Compound; Symmetry; Case; Functional; Remark; Result
(112̄0)-oriented copper disulfide surface; R3̄m, no. 166; 12.7 Å film; DFT (r2SCAN); -; DOS near E_F (about ±0.2 eV) 0.457 states/eV per atom
(100)-oriented CoNi₂Cu surface; I4/mmm, no. 139; 3.5 Å film; WC; -; "DOS near E_F (about ±0.2 eV) 1.125 states/eV per atom; spin polarization P close to the Fermi level -65.78 %; max. atomic spin moment m_s 1.826 Bohr magnetons"
TaPd₃; Pmmn, no. 59; -; DFT (PBEsol); -; "DOS near E_F (about ±0.2 eV) 0.521 states/eV per atom; VRH shear modulus G 82.64 GPa; Hill-averaged Young's modulus 222.0 GPa; ν_H 0.343; speed of sound (longitudinal, polycrystalline) 4.995 km s⁻¹; transverse elastic wave velocity in the polycrystal 2.439 km s⁻¹"
(101̄1)-oriented CoPd surface; R3̄m, no. 166; 9.1 Å film; HSE12s; doubtful: the cells may be in different spin or electronic states, so their differences needn't come from the stated change; "DOS near E_F (about ±0.2 eV) 0.216 states/eV per atom; spin polarization P close to the Fermi level 4.10 %; max. atomic spin moment m_s 2.424 Bohr magnetons"
(112̄0)-oriented Mg₄Ag₃Sn surface; R3̄m, no. 166; 4.7 Å film; DFT-LDA; -; DOS near E_F (about ±0.2 eV) 0.359 states/eV per atom
(112̄0)-oriented VNiGa surface; P6₃/mmc, no. 194; 8.2 Å film; HSE03; -; DOS near E_F (about ±0.2 eV) 0.492 states/eV per atom
(101)-oriented V₂MnRu₃ surface; P4/mmm, no. 123; 5.7 Å film; DFT (PBEsol); "not the ground state; doubtful"; "DOS near E_F (about ±0.2 eV) 1.000 states/eV per atom; spin polarization P close to the Fermi level -16.35 %; max. atomic spin moment m_s 3.234 Bohr magnetons"
Hf2TaSe6; R-3; sheet, 4 layers; HSEsol; -; DOS near E_F (about ±0.2 eV) 0.341 states/eV per atom